Computed values

The (100) face of NiZnAs2Te2 (Pmn21) (4.3 Å thick film) was studied in GGA-PBEsol, where its computed minimum direct energy gap equals 0.652 eV. The (010) face of CoNiRu (Imm2) (8.8 Å thick film) was studied in RPBE, where its vacuum work function equals 4.9 eV. Within BLYP, the (11-20) face of NaBeAs (P63/mmc) (7.6 Å thick film) is found to have an electron affinity of 2.8 eV. A substitutional bismuth impurity at the germanium site in GeSiO4 (Cmmm) (1/4 substitution) was studied in r²SCAN (remark: doubtful), where its net spin magnetisation per cell equals 0.497 μB and its maximum spin magnetic moment on a single atom equals 0.107 μB. ZrTiSi2N4O2 (P1) was studied in GGA-PBEsol, where its average distance d_avg from Zr to the 4 nearest atoms equals 2.063 angstrom. Within PBE+D3(BJ), Zn3GaAlN4 (Cc) is found to have a ΔEf of -0.4 eV atom⁻¹. A neutral sulfur-on-tin antisite defect (site 2 of 2) in Ti2Sn2S7Te (Pm) (relative to the pure elements, supercell of 24 atoms) was studied in PET-OMat-S (machine-learned potential) (remark: doubtful: it includes the strain energy of another functional's geometry), where its formation enthalpy equals 2.6 eV. Within DFT-LDA, Ga3Al2As2Sb3 (Cm) (remark: doubtful: the gap is so narrow that the bands may be inverted) is found to have a CBM effective mass of 0.03 m0. Within r²SCAN, TiZrO4 (I-4m2) is found to have a cell volume per atom of 13 Å3/atom. The (11-20) face of GaAlPSb (R3m) (6.1 Å thick film) was studied in GGA-PBEsol (remark: doubtful: the gap is so narrow that the bands may be crossed or inverted), where its computed Eg equals 0.0 eV. Within SevenNet-0 (machine-learned potential), Ba3CaTi4O12 (Im-3m) is found to have a bulk modulus B of 163 GPa. Within GGA-PBE, the (11-20) face of BaCu2Ga (R-3m) (4.3 Å thick film) is found to have an average nearest-neighbour interatomic distance of 2.684 angstrom, an extent of the slab's atomic coordinates along the surface normal of 2.460 angstrom and a minimum interatomic distance of 2.479 angstrom. Within r²SCAN, a neutral Cu vacancy in sulvanite-type Cu3TaSe4 (P-43m) (32-atom cell) is found to have an avg. 1NN radial relaxation around the defect (+ outward, − inward) of 0.018 angstrom and a greatest distance moved by any host atom of 0.047 angstrom. A substitutional scandium impurity at the zirconium site in cubic Laves phase ZrV2 (1/8 substitution) was studied in GGA-PBEsol, where its density of states N(E) averaged over approximately EF ± 0.4 eV equals 1.901 states/eV per atom. Si3Ge (P-4m2) was studied in PET-MAD-S 1.6 (machine-learned potential), where its bulk modulus B equals 83 GPa. Within MACE-MPA-0+D3(BJ) (machine-learned potential), Sn9Se16Cl2 (R3m) (two solute atoms far from each other) is found to have a defect–defect interaction energy (negative if attractive) of 0.069 eV.